Simulation summary

Ta₄NbTe₄ [I4/m, tetragonal] was studied in HSE12s, where its density of states within about 0.4 eV of the Fermi level equals 0.444 states/eV per atom.

The point defect V_Ge⁰ (site 2 of 2) in Si₂CGe [Cmm2, orthorhombic] (cell size N_atoms = 32) was studied in optB88-vdW, where its density of states within about 0.4 eV of the Fermi level equals 0.144 states/eV per atom.

Within HSE06 hybrid DFT, Tl₅In₃C₆ [Pm, monoclinic] is found to have a density of states within about 0.4 eV of the Fermi level of 0.098 states/eV per atom.

Within r2SCAN+SOC, the point defect V_C⁰ (next to 6 Zr) in Hf₂Zr₃C₂N₃ [Cm, monoclinic] (cell size N_atoms = 30) is found to have a density of states within about 0.4 eV of the Fermi level of 0.280 states/eV per atom.

V₁₅W [Cmmm, orthorhombic] was studied in r2SCAN+SOC, where its density of states within about 0.4 eV of the Fermi level equals 1.510 states/eV per atom.

Within DFT (PBEsol), the point defect Ag_Ir (site 1 of 2) in RuIr₂Co [I-4m2, tetragonal] (1 of 16 replaced) (remark: doubtful) is found to have a density of states within about 0.4 eV of the Fermi level of 1.256 states/eV per atom, a spin polarisation near the Fermi level of 0.36 %, a net spin moment of the cell of 0.114 μB and a largest spin moment on one atom of 0.686 μB.

Within r2SCAN meta-GGA, RuCo₄Ag₃ [P1, triclinic] (remark: doubtful: it relaxed to a cell whose proportions differ from the given one's by over 8%) is found to have a density of states within about 0.4 eV of the Fermi level of 0.723 states/eV per atom, a spin polarisation near the Fermi level of -57.62 % and a largest spin moment on one atom of 2.072 μB.

Co8Ni3 [C2/m] was studied in r2SCAN meta-GGA, where its density of states within about 0.4 eV of the Fermi level equals 0.835 states/eV per atom, its spin polarisation near the Fermi level equals -68.82 % and its largest spin moment on one atom equals 1.976 μB.

Within HSEsol, the point defect Cd_Ag in Au₃Ag₂Bi₃ [P6₃/mcm, hexagonal] (1 of 8 replaced) is found to have a density of states within about 0.4 eV of the Fermi level of 0.316 states/eV per atom.

The point defect Ga_N⁰ in Y₂ScGaN [P4/mmm, tetragonal] (cell size N_atoms = 30) was studied in HSE06 hybrid DFT, where its density of states within about 0.4 eV of the Fermi level equals 0.410 states/eV per atom.

Within MS1, InAl5P4Sb2 [P3m1] is found to have a density of states within about 0.4 eV of the Fermi level of 0.086 states/eV per atom.

O substituting for C in MgFe3C [R-3m] (1 in 7) was studied in r2SCAN meta-GGA, where its density of states within about 0.4 eV of the Fermi level equals 0.777 states/eV per atom, its spin polarisation near the Fermi level equals -60.26 %, its net spin moment of the cell equals 48.71 μB and its largest spin moment on one atom equals 2.552 μB.

The point defect Pt_Si in D88 Ti₅Si₃ (1 of 12 replaced) was studied in rev-vdW-DF2, where its density of states within about 0.4 eV of the Fermi level equals 0.797 states/eV per atom.

Pt substituting for Au (site 4 of 4) in Au4In3Sn3 [P3m1] (8.33% Pt) was studied in HSE06 hybrid DFT, where its density of states within about 0.4 eV of the Fermi level equals 0.307 states/eV per atom.

Within r2SCAN meta-GGA, the point defect Co_Cu in La₃Cu [Pnma, orthorhombic] (doped with 12.5% cobalt) is found to have a density of states within about 0.4 eV of the Fermi level of 1.175 states/eV per atom.

The point defect Zr_Hf in Ti₃HfCN₃ [Pm-3m, cubic] (1 of 4 replaced) was studied in mBEEF, where its density of states within about 0.4 eV of the Fermi level equals 0.373 states/eV per atom.

Within optB88-vdW, Hg₂Mo₂NiIr₃ [I4mm, tetragonal] is found to have a density of states within about 0.4 eV of the Fermi level of 0.614 states/eV per atom.

The point defect Mg_Ag (next to 12 Ag) in AuAg₇ [Fm-3m, cubic] (1 of 28 replaced) was studied in mBEEF, where its density of states within about 0.4 eV of the Fermi level equals 0.268 states/eV per atom.

Within TM, Si₇C₃Ge₄ [Cm, monoclinic] is found to have a density of states within about 0.4 eV of the Fermi level of 0.092 states/eV per atom.

RuAgO4 [I41/a] was studied in OFR2, where its density of states within about 0.4 eV of the Fermi level equals 0.498 states/eV per atom.

Within rev-vdW-DF2, Cu13Zn3 [P-6m2] is found to have a density of states within about 0.4 eV of the Fermi level of 0.275 states/eV per atom.

Ca₂ZrPd₉ [P4/mmm, tetragonal] was studied in r2SCAN+SOC, where its density of states within about 0.4 eV of the Fermi level equals 0.590 states/eV per atom.

The point defect Fe_Cr in CrWN₂ [Cm, monoclinic] (1 of 8 replaced) was studied in SOGGA, where its density of states within about 0.4 eV of the Fermi level equals 0.471 states/eV per atom, its net spin moment of the cell equals 0.025 μB and its largest spin moment on one atom equals 2.569 μB.

Within r2SCAN meta-GGA, the point defect Zn_Pt⁰ in Y₂PtZn₅ [P2₁/m, monoclinic] (cell size N_atoms = 32) is found to have a density of states within about 0.4 eV of the Fermi level of 0.474 states/eV per atom.